3C-silicon carbide [F-43m], complex formed by B substituting for C and N substituting for C, 3C polytype, charge +1, spin 1/2, about Cs symmetry, nucleus: Si with 3 C at 1.89 Å and 1 B at 1.94 Å, 1.94 Å from the atom with the most spin; PBEsol on HSE06 geometries; net spin within the atom's Voronoi cell 0.005 electrons
monoclinic HfO2 [P21/c], Al on Hf's site next to Y on Hf's site, charge -1, spin 1/2, about C1 symmetry, nucleus: Y with 7 O at 2.14 to 2.53 Å, part of the defect, 2.53 Å from the atom with the most spin; r2SCAN on HSE06 geometries (remark: this charge is never the stable one); net spin within the atom's Voronoi cell 0.009 electrons
diamond cubic silicon, complex formed by a substitutional Se dopant and a H interstitial defect, charge 0, spin 1/2, about C3v symmetry, nucleus: Se with 3 Si at 2.45 Å, part of the defect, 2.45 Å from the atom with the most spin; DD-PBE0 on HSE06 geometries (remark: the cell is far too small for this state); net spin within the atom's Voronoi cell 0.043 electrons